Simulation summary

According to r2SCAN, MgLi2GeS4 (Pmn21, orthorhombic) has a magnitude of the Mg quadrupole coupling constant of 1.95 MHz, a highest pure quadrupole resonance frequency of magnesium of 0.586 MHz, an electric field gradient Vzz at Ge of 0.44 ×10²¹ V/m², a Ge-site field-gradient asymmetry parameter of 0.59, a magnitude of the Ge quadrupole coupling constant of 2.08 MHz and a highest pure quadrupole resonance frequency of germanium of 0.338 MHz.
At the r2SCAN level, AlZnPt2Ni2Ti2 (P-4m2, tetragonal) shows a magnitude of the Zn quadrupole coupling constant of 0.161 MHz, a highest pure quadrupole resonance frequency of zinc of 0.048 MHz and an electric field gradient Vzz at Al of -0.03 ×10²¹ V/m².